Within r²SCAN+rVV10, the (10-10) surface of In8SbP7 [P3m1] is found to have a surface energy γ of 0.66 J/m2.